At the transition-state theory on r2SCAN+rVV10 level, one Ar atom in organosilicate glass (SiCOH) with one methyl group to each Si (modelled as Si22C22O33H66) (at one cell's bottleneck, centred 2.17 Å from the nearest atom of the undisturbed glass, closest contact Ar to H 2.64 Å) (remark: not checked against measurements; the glass is a bond-switching model; uncertain by an order of magnitude or more; a real film may be far more permeable) shows a log10 of the permeability in mol/(m s Pa) (that cell's, dilute gas, 25 °C) of -18.3, a log10 of the permeability in mol/(m s Pa) (that cell's, dilute gas, 200 °C) of -16.6 and a log10 of the permeability in mol/(m s Pa) (that cell's, dilute gas, 400 °C) of -15.7. According to r2SCAN, interstitial H at the metastable form of the coincidence interface of C54 TiSi2(001) with N-terminated TiN(111) (most stable interstitial site, one solute atom per 1.38 nm², matched at 7:19 surface cells, rotated by 4.2°, TiN strained by -3.1% and -3.6%, with a the shortest axis and c the longest) (remark: not checked against measurements; an idealized interface, with no sites tried inside the TiN; the clean interface may be only metastable) has a segregation energy from an interstitial site in bulk TiSi2 (negative if bound) of -0.71 eV.